Within r2SCAN+rVV10, non-polar orthorhombic (Pbcn) HfO2 with N on 6.25% of the anion sites and compensating vacancies on 3.12% of the O sites (variable-cell relaxation to zero stress, Hf32O58N4 supercell) is found to have a unit-cell volume per cation site of 36.17 Å3. Within r2SCAN+rVV10, layered hexagonal (held flat) ZnO with uncompensated vacancies on 4.17% of the O sites (variable-cell relaxation to zero stress, Zn48O46 supercell) is found to have a unit-cell volume per cation site of 22.13 Å3 and a lattice parameter ratio c/a of 1.318. Within r2SCAN+rVV10, polar orthorhombic (Pca21) HfO2 with Lu on 12.5% of the cation sites and compensating vacancies on 3.12% of the O sites (stress-free, one quasi-random Hf28Lu4O62 cell, uniform polarization reversal with oxygen crossing the cation planes, through Pbcm) is found to have an average volume per cation in the transition-state structure of 33.25 Å3 and a theoretical VBM–CBM gap (at the transition state) of 3.75 eV. Within r2SCAN+rVV10, tetragonal (P42/nmc) ZrO2 with Sn on 12.5% of the cation sites (stress-free, one quasi-random Zr28Sn4O64 cell) is found to have a unit-cell volume per cation site of 33.97 Å3. lutetium-doped zinc blende Ga0.75Sc0.25N, 4.17 at.% on the cation sublattice (no applied stress, one SQS realization with cell contents Ga34Sc12Lu2N48) was studied in r2SCAN+rVV10, where its unit-cell volume per cation site equals 24.47 Å3. the polar Pca2₁ phase of Hf0.5Zr0.5O2 with 6.25 cat.% Ce (film constrained in plane to the (111) net of the polar phase, biaxially strained by +1%, own lowest-energy orientation, alloy modeled by one Hf15Zr15Ce2O64 SQS) was studied in r2SCAN+rVV10, where its unit-cell volume per cation site equals 34.41 Å3 and its in-plane film stress, averaged over the two in-plane directions (tensile > 0) equals 3.8 GPa. Within r2SCAN+rVV10, polar Pca2₁ HfO2 with cation-site fractions of 12.5% Gd and 12.5% Ta (no applied stress, one SQS realization with cell contents Hf24Gd4Ta4O64) is found to have a unit-cell volume per cation site of 33.73 Å3 and an avg. polar displacement of anions vs. ideal fluorite lattice sites of 0.286 angstrom. Within r2SCAN+rVV10, wurtzite AlN containing 12.5 at.% boron relative to total cations (zero external stress, single Al42B6N48 SQS cell, concerted ferroelectric switching via layered hexagonal geometry) is found to have an average volume per cation in the transition-state structure of 18.99 Å3, a (c/a)_TS of 1.397 and a theoretical VBM–CBM gap (at the transition state) of 3.70 eV. orthorhombic antipolar Hf0.5Zr0.5O2 (space group No. 61, Pbca) containing germanium on 6.25% of its cation sites (film constrained in plane to the (001) net of the polar phase, biaxially strained by 0%, own lowest-energy orientation, alloy modeled by one Hf15Zr15Ge2O64 SQS) was studied in r2SCAN+rVV10, where its unit-cell volume per cation site equals 33.02 Å3 and its in-plane film stress, averaged over the two in-plane directions (tensile > 0) equals 1.6 GPa. wurtzite AlN containing 16.7 at.% lanthanum relative to total cations ((0001) film with εxx = εyy = -2% in the film plane, one Al40La8N48 SQS supercell, all dipoles reversed together via the layered hexagonal structure) was studied in r2SCAN+rVV10, where its average volume per cation in the transition-state structure equals 24.29 Å3, its (c/a)_TS equals 1.744 and its theoretical VBM–CBM gap (at the transition state) equals 1.98 eV. the polar Pca2₁ phase of ZrO2 with 6.25 cat.% Ti ((111) film under -3% biaxial strain, one quasirandom Zr30Ti2O64 supercell, lowest of the unconstrained polarization-reversal paths found, 32 f.u. reversed) was studied in r2SCAN+rVV10, where its average volume per cation in the transition-state structure equals 32.42 Å3 and its theoretical VBM–CBM gap (at the transition state) equals 3.53 eV. Within r2SCAN+rVV10, wurtzite ZnO containing 50 at.% cadmium relative to total cations (no applied stress, one SQS realization with cell contents Zn24Cd24O48) is found to have a unit-cell volume per cation site of 27.35 Å3, a lattice parameter ratio c/a of 1.581 and a mean internal coordinate u of 0.3861. cubic (zinc blende) Al0.67Sc0.33N with 12.5 cation% substitutional Ca and compensating N vacancies (4.17% of N sites) (no applied stress, one SQS realization with cell contents Al26Sc16Ca6N46) was studied in r2SCAN+rVV10, where its unit-cell volume per cation site equals 24.88 Å3. Within r2SCAN+rVV10, polar orthorhombic (Pca21) ZrO2 with Al on 6.25% of the cation sites and compensating vacancies on 1.56% of the O sites ((111) film under -1% biaxial strain, one quasirandom Zr30Al2O63 supercell, lowest of the unconstrained polarization-reversal paths found, 32 f.u. reversed) (remark: the polar phase is strongly distorted) is found to have an average volume per cation in the transition-state structure of 33.67 Å3 and a theoretical VBM–CBM gap (at the transition state) of 3.95 eV. Gd-doped layered hexagonal AlN (33.3% of cation sites, layers held flat) (epitaxially strained to the (0001) plane of the wurtzite phase at +2% biaxial strain, single Al32Gd16N48 SQS) was studied in r2SCAN+rVV10, where its unit-cell volume per cation site equals 24.73 Å3, its lattice parameter ratio c/a equals 1.432 and its in-plane film stress, averaged over the two in-plane directions (tensile > 0) equals -9.6 GPa. wurtzite GaN containing 4.17 at.% indium relative to total cations (zero stress, single Ga46In2N48 SQS, lowest-energy unconstrained switching path found, 48 f.u. reversed) was studied in r2SCAN+rVV10, where its average volume per cation in the transition-state structure equals 23.53 Å3, its (c/a)_TS equals 1.651 and its theoretical VBM–CBM gap (at the transition state) equals 2.07 eV.